Calculated properties

Formula; Symmetry; System; Method; Remark; Result
amorphous Si3N4 with 4.3×10¹⁴ cm⁻² NH2 and 4.3×10¹⁴ cm⁻² NH; -; "reaction [C5HF6O2]* + Ru(EtCp)2 → EtCp* + [C5HF6O2]Ru(EtCp) (Ru(EtCp)2 = bis(ethylcyclopentadienyl)ruthenium) at a full inhibitor layer of hexafluoroacetylacetone (enol) (bound by Hhfac + NH2* → C5HO2F6* + NH3; 1.7 per nm²), 1.16 nm² periodic slab, gas held at 10 Pa"; transition-state theory on r2SCAN+rVV10; "not checked against measurements; from a constrained structure, not a true saddle; its edge-sharing tetrahedra may be unusually reactive; one patch of a glass that a learned potential made; the slab has a lower form; with estimated vibrations"; "log10 of the prefactor of the reaction from the adsorbed state in s⁻¹ at 250 °C 12.9; log10 of the first-order rate constant for reaction of the adsorbed species, in s⁻¹, at 250 °C -36.4"
θ-Al2O3; -; Al vacancy (V_Al), charge -2, spin 1/2, on the Al site with 4 O at a mean 1.77 Å, about Cs symmetry, nucleus: Al with 4 O at 1.75 to 1.80 Å, 3.13 Å from the atom with the most spin, mean of 2 alike; r2SCAN on HSE06 geometries; the isotropic part lacks core polarization; "isotropic component of the aluminum-27 hyperfine interaction -1.22 MHz; b(²⁷Al) = (A∥ − A_iso)/2 0.56 MHz"
α-quartz SiO2(0001) with 9.7 OH per nm² before adsorption, all in geminal Si(OH)2 pairs, after taking up 5.6 HCl per nm²; -; 1.44 nm² surface cell; r2SCAN+rVV10; -; change in vacuum level on surface modification, aligned to the potential in the slab interior 0.47 eV
amorphous 5:1:6 indium-gallium-zinc oxide; -; "O atom (bonded to 2 In and 2 Zn; 3.63 Å from the defect) (the higher in shift of 2 such) at an O vacancy (charge 0; the missing O was bonded to 2 In and 2 Zn; nearest metals Zn at 1.7 Å, In at 1.8 Å, In at 2.0 Å, Zn at 2.4 Å and Zn at 3.1 Å)"; r2SCAN; "not checked against measurements; a learned potential made the glass; with the core hole its sign may differ"; "initial-state oxygen 1s core-electron binding energy minus its mean value in the film without defects 0.66 eV; O 1s binding energy shift in the initial-state approximation, relative to the same atom without the defect 0.00 eV"
bare CoSi2(111), ending in a Si-Co-Si trilayer; -; "N atom (in C2H6N; bonded to 2 C, and to Si of the surface) of reacted Ta(NMe2)5 (split into C8H24N4Ta (on Co and Si) and C2H6N (on Si)), coverage 0.91 per nm²"; r2SCAN+rVV10; other products may be lower; "bond distance R(N–C) 1.45 Å; d(N–Si_surf) 1.78 Å; z coordinate relative to the highest non-hydrogen atom of the slab without adsorbate 1.8 Å"
missing O atom near the interface of amorphous Hf0.5Zr0.5O2 with amorphous SiO2; -; interface 1, depth 5.6 Å into a-Hf0.5Zr0.5O2, 3 zirconium neighbors; HISS; "one site in one model; not converged with the cell's size; the same calculation in HSE06 missed its lab check"; "effective correlation energy U_eff at charge state 0 0.39 eV; effective correlation energy U_eff at charge state -1 0.10 eV"
polar orthorhombic HfO2 (space group Pca2₁); -; (101) film, -2% biaxial strain, homogeneous switching via Pbcm with O crossing the cation planes; r2SCAN+rVV10; not checked against measurements; "switching barrier Eb 145.3 meV per formula unit; Ps = ΔP/2 along the c axis 66.7 μC cm⁻²; out-of-plane Ps 49.0 μC cm⁻²"
monoclinic O2Zr; -; Os incorporated on the Zr sublattice (Os_Zr), overall spin moment 1 μB when the defect charge is +3, 2 μB when it is +2; HISS; such values missed their lab check; classical (Franck-Condon) emission energy for radiative electron capture at charge +3 4.30 eV
amorphous 2:3:1 indium-gallium-zinc oxide; -; "O atom (bonded to 3 Ga; 3.35 Å from the defect) at an O vacancy holding two H (charge 0; as two H on metals; the missing O was bonded to 2 In, 1 Ga and 1 Zn; nearest metals In at 1.8 Å, Ga at 2.1 Å, Zn at 2.4 Å, In at 2.4 Å and In at 3.4 Å)"; LAK on r2SCAN geometries; "such values missed their lab check; a learned potential made the glass"; oxygen-17 quadrupolar coupling C_Q 5.18 MHz
heavily doped Ge (Fd-3m) with Tl substituting for 1.56% of the host atoms (6.8×10²⁰ cm⁻³); -; periodic dopants in charge state q = 0, undoped lattice parameters from r2SCAN, w/o SOC, CB edge taken as Ec(L); HSE06 on r2SCAN geometries; not checked against measurements; "height of the valence-band maximum (VBM) above the Fermi energy 0.306 eV; energy difference between the conduction band edge and the Fermi level (Ec − EF) 0.910 eV"
V-doped polar orthorhombic (Pca2_1) ZrO2 with V on 12.5% of the cation sites and compensating vacancies on 3.12% of the cation sites; -; zero external stress, single Zr27V4O64 SQS cell, concerted ferroelectric switching via tetragonal geometry; r2SCAN+rVV10; the tetragonal structure is distorted; "mean anion displacement relative to the cations 0.427 Å; effective anion charge averaged over the switching path -1.90 e"
acid dissociation C2H9N2⁺ ⇌ C2H8N2 + H⁺ in water; -; ligand, in any protonation state: ethylenediamine; r2SCAN-D4/SMD//B3LYP-D4 with no outer waters and a literature proton hydration energy; "the same calculation in ωB97M-V/SMD missed its lab check; the method's mean absolute error on like measurements is 3.4 log units"; acid ionization constant (pK_a) at 25 °C 10.3
bare wurtzite ZnO(10-10); -; ordered monolayer of the thiol C8H18S (R-SH → RS* + H*, R = octyl, H* on a surface anion), surface density 2.98 molecules per nm², 1 in each cell; rev-vdW-DF2; -; "number of gauche defects in the tails 0 per cell; ⟨N_bonds⟩ (molecule–surface) 2 per molecule; avg. bond length, adsorbate S to substrate Zn 2.42 Å"
clean (0001) surface of ruthenium; -; "C atom (in C5H7CuO2; bonded to 3 H and C; C-C 1.50 Å) of the adsorbed product of the step Cu(acac)2 → Cu(acac)* + acac*, adsorbate coverage of 0.99 per nm²"; RPBE ΔSCF on r2SCAN+rVV10 geometries; "its lab check passed, but had no case like this; the product may have lower forms"; C 1s core-level binding energy (CLBE, Fermi-level reference, aligned to one measured peak) 284.94 eV
aqueous half-reaction [TiCl(H2O)5]³⁺ + e⁻ ⇌ [TiCl(H2O)5]²⁺; -; -; ωB97M-V/SMD//B3LYP-D4 with no outer waters and a literature proton hydration energy; "this method missed its lab check; the method's mean absolute error on like measurements is 0.49 V"; standard reduction potential vs. SHE 2.25 V
Al(CH3CH(CH2)CH3)2Cp adsorbed on Al-terminated Al3Ti(110); -; -; detailed balance with unit sticking on r2SCAN+rVV10//rev-vdW-DF2; the same calculation in rev-vdW-DF2 missed its lab check on binding energies; "log10(kd/s⁻¹) for desorption at 200 °C 10.2; log10(kd/s⁻¹) for desorption at 300 °C 11.6; log10(kd/s⁻¹) for desorption at 400 °C 12.5"
dissociative electron ionisation of isolated Mn(O2CH) (products: Mn⁺, O2CH, 2 e⁻); -; -; B2GP-PLYP-D3(BJ)//ωB97X-D3(BJ); not checked against measurements; thermochemical reaction threshold ΔE(0 K) 11.23 eV
O-substituted wurtzite Ga0.75Sc0.25N (anion-site fraction 12.5%) with compensating cation vacancies (cation-site fraction 4.17%); -; fully relaxed, single Ga34Sc12N42O6 SQS; PBEsol; not checked against measurements; c-axis longitudinal acoustic velocity with piezoelectric stiffening 6.91 km/s
amorphous In-Zn oxide (In:Zn = 1:2); -; O atom (bonded to 1 In and 3 Zn at 1.89 to 2.17 Å), defect-free, quenched sample 2; HSE06 on r2SCAN geometries; "such values missed their lab check; a learned potential made the glass"; oxygen-17 quadrupolar coupling C_Q -3.87 MHz
gaseous CH3CHCH2CH3; -; -; ωB97M-V//ωB97X-D3(BJ); "not checked against measurements; the ion is at best metastable"; electron affinity E(optimized neutral) − E(optimized anion) -0.18 eV
the gas-phase reaction SnH2(NH3) → SnH2 + NH3; -; -; r2SCAN-D4//PBE0-D3(BJ); not checked against measurements; bond-breaking enthalpy at 298 K 90.6 kJ mol⁻¹
AlH3* + NiCl2* → AlH3Cl* + NiCl* step on the (110) surface of NiAl with mixed Al/Ni termination; -; -; optB88-vdW//rev-vdW-DF2; "the same calculation in rev-vdW-DF2 missed its lab check; the saddle has no imaginary mode on a rigid slab; close to its periodic image, so may depend on the cell's size; the saddle is only one stage's, and another may be higher; DFT didn't follow the whole path"; activation energy relative to the separately adsorbed reactants 0.24 eV
amorphous ZrO2 on amorphous Al2O3; -; "O atom (bonded to 3 Al at 1.80 to 1.94 Å; 2.4 Å from the defect's centre; 2.7 Å into the amorphous Al2O3 from the interface) at an O vacancy (charge 0; 3.1 Å into the amorphous Al2O3 from the interface) in a stack"; r2SCAN ΔSCF on HSE06 geometries; "atoms' shifts narrowly missed their lab check; one small model of the interface; includes a wider rearrangement of the stack"; O 1s core-level shift relative to the same atom in the defect-free structure -0.11 eV
aqueous conversion of [Fe(CH3N5)(OH)2(H2O)3]⁺ (distorted octahedral, sextet, ligand bound by 1 ring N, protonated at ring N) to [Fe(CH3N5)(OH)2(H2O)2]⁺ (square pyramidal, sextet, ligand bound by 1 ring N, protonated at ring N); -; "balanced by liquid water; ligand, in any protonation state: 5-aminotetrazolate"; r2SCAN-D4/SMD//B3LYP-D4 with no outer waters; not checked against measurements; standard Gibbs free energy change at 25 °C 8.9 kJ mol⁻¹
anatase TiO2; I41/amd; interstitial Pt, in the growth that favours it most, with chemical potentials relative to the elements of 0 eV for Pt; r2SCAN with HSE06 band edges; "a lower state may be missing; an unsure finite-size correction; not checked against measurements"; "ΔEf(q = +5) with the Fermi energy at the VBM -6.66 eV; ΔEf(q = +4) with the Fermi energy at the VBM -6.22 eV; formation energy ΔEf with the Fermi level at the center of the bandgap 1.04 eV"
InGaZnO4 in the amorphous state; -; "O atom (bonded to 3 In and 1 Zn; 2.46 Å from the defect) at an O vacancy (charge +2; the missing O was bonded to 3 In and 1 Ga; nearest metals In at 2.2 Å, Ga at 2.4 Å, In at 2.4 Å, In at 2.6 Å and Ga at 3.4 Å)"; LAK on r2SCAN geometries; "such values missed their lab check; a learned potential made the glass"; oxygen-17 quadrupolar coupling C_Q 2.38 MHz
reaction Mo(N(CH3)2)3(NH)* → Mo(HN(CH3)2)(N(CH3)2)2N* on Mo/N-terminated β-Mo2N(001); -; -; r2SCAN+rVV10//rev-vdW-DF2; the same calculation in rev-vdW-DF2 missed its lab check; energy barrier for the surface reaction from the adsorbed initial state 1.39 eV
gaseous NiPr⁻; -; doublet, anion of: isopropylnitrene; ωB97X-D3(BJ); -; ZPE 2.514 eV
the gas-phase reaction SiH3(Me-amd) → SiH3 + Me-amd; -; Me-amd: N,N'-dimethylacetamidinato; CCSD(T)//PBE0-D3(BJ); "not checked against measurements; the program warned about an electronic state"; bond-breaking enthalpy at 298 K 400.4 kJ mol⁻¹
Al substitution for W at the (114)[1-10] symmetric tilt GB in C11b-type WSi2; -; 1 solute atom per 0.82 nm²; RPBE; not checked against measurements; E_seg at the most stable segregation site, relative to a substitutional site in bulk WSi2 (negative if bound) -1.80 eV
gas-phase reaction Al(CH3)BrCl → AlBr + CH3Cl; -; -; ωB97M(2)//PBE0-D3(BJ); not checked against measurements; ΔH_rxn at 298 K 284.3 kJ mol⁻¹
NH2 on rutile-phase SnO2(110) bearing 4.7 singly coordinated OH and 4.7 bridging OH per nm²; -; molecularly adsorbed at 0.78 per nm²; r2SCAN+rVV10; at best metastable, as a reacted form is lower in r2SCAN+rVV10; "Q_Bader(adsorbate), net 0.01 e; vacuum level shift ΔE_vac due to adsorption -0.18 eV; absolute Hirshfeld spin moment of the adsorbate 0.93 Bohr magnetons"